Computed values

Ga5NAs4 (R3m) by GGA-PBEsol -> ΔEf -0.17 eV atom⁻¹
NiZnTa (P6_3/mmc) by PET-OMat-S (machine-learned potential) -> ΔEf -0.15 eV atom⁻¹
MoWSiN (Pmm2) by r²SCAN+D3(BJ)-ATM -> ΔEf -0.15 eV atom⁻¹
Ca2MgRu2 (Immm) by HSE06 -> ΔEf 0.01 eV atom⁻¹
Ga2CuAsTe2 (I-4m2) by SCAN+rVV10 (remark: doubtful: it includes the strain energy of another functional's geometry) -> ΔEf -0.28 eV atom⁻¹
Sn3Te (P4/mmm) by MS0 -> ΔEf -0.07 eV atom⁻¹
BaSeSO6 (R3) by optPBE-vdW -> ΔEf -1.53 eV atom⁻¹
ZnSrCl4 (I4_1/a) by SOGGA -> ΔEf -1.82 eV atom⁻¹
ordered Sn0.375Si0.625 (R3m) by HSE06 -> ΔEf 0.21 eV atom⁻¹
InZn5Ge (P4/mmm) by WC (remark: doubtful: it includes the strain energy of another functional's geometry) -> ΔEf 0.19 eV atom⁻¹
LaScAl2 (Fm-3m) by r²SCAN -> ΔEf -0.38 eV atom⁻¹
Li3Ag2AuF6 (C2/m) by GGA-PBEsol -> ΔEf -1.90 eV atom⁻¹
Mn2ScSi2 (I4/mmm) by HSE06 (remark: doubtful) -> ΔEf -0.43 eV atom⁻¹
BaZn2AgGa (I4mm) by OFR2 -> ΔEf -0.27 eV atom⁻¹
AgPt2LaSi2 (P-3m1) by GGA-PBEsol -> ΔEf -0.80 eV atom⁻¹
ordered Ta0.5Nb0.5Co2B2 (Cmmm) by PET-OMat-S (machine-learned potential) -> ΔEf -0.54 eV atom⁻¹